1. PbTaSe2 in P-6m2: DFT (r2SCAN) real part of the dielectric function at 633 nm 2.6, absorptive part ε2 of the complex permittivity for 633 nm light 9.3
2. FeSiP6 in C2/m: DFT (r2SCAN) real part of the dielectric function at 633 nm 23, absorptive part ε2 of the complex permittivity for 633 nm light 9.4
3. Al3Rh4Y in R-3m, rhombohedral: DFT (r2SCAN) real part of the dielectric function at 633 nm -0.55, absorptive part ε2 of the complex permittivity for 633 nm light 18
4. La4AuIn in P21/m: DFT (r2SCAN) real part of the dielectric function at 633 nm -8.5, absorptive part ε2 of the complex permittivity for 633 nm light 22
5. Sn4As3Se in C2/m, monoclinic: r2SCAN+rVV10 real part of the dielectric function at 633 nm 3.4, absorptive part ε2 of the complex permittivity for 633 nm light 45
6. AgSb2TeSe3 in R-3m, rhombohedral: r2SCAN+rVV10 real part of the dielectric function at 633 nm 22, absorptive part ε2 of the complex permittivity for 633 nm light 10
7. ScMoGe in P4/nmm: DFT (r2SCAN) real part of the dielectric function at 633 nm -2.9, absorptive part ε2 of the complex permittivity for 633 nm light 24
8. Ga2La6ON in Fm-3m, cubic: r2SCAN+rVV10 real part of the dielectric function at 633 nm -8.7, absorptive part ε2 of the complex permittivity for 633 nm light 19
9. Sc5Cu4In in P4/mmm: DFT (r2SCAN) real part of the dielectric function at 633 nm -0.37, absorptive part ε2 of the complex permittivity for 633 nm light 10
10. Pd20Y3Ge6 in Fm-3m, cubic: DFT (r2SCAN) real part of the dielectric function at 633 nm -3.5, absorptive part ε2 of the complex permittivity for 633 nm light 12
11. Pd8Sc2As in P4/mmm, tetragonal: DFT (r2SCAN) real part of the dielectric function at 633 nm 11, absorptive part ε2 of the complex permittivity for 633 nm light 31
12. Al3CuIr2Zr3 in P-62m, hexagonal: DFT (r2SCAN) real part of the dielectric function at 633 nm 0.74, absorptive part ε2 of the complex permittivity for 633 nm light 25
13. Ba3CaSn3 in Cmcm: DFT (r2SCAN) real part of the dielectric function at 633 nm 7.1, absorptive part ε2 of the complex permittivity for 633 nm light 19
14. Ru2YP2 in I4/mmm, tetragonal: DFT (r2SCAN) real part of the dielectric function at 633 nm 5.4, absorptive part ε2 of the complex permittivity for 633 nm light 14
15. Ni9YSi3 in C2/m, monoclinic: DFT (r2SCAN) real part of the dielectric function at 633 nm -7.7, absorptive part ε2 of the complex permittivity for 633 nm light 21
16. InAuY in P6_3/mmc, hexagonal: DFT (r2SCAN) real part of the dielectric function at 633 nm -6.6, absorptive part ε2 of the complex permittivity for 633 nm light 21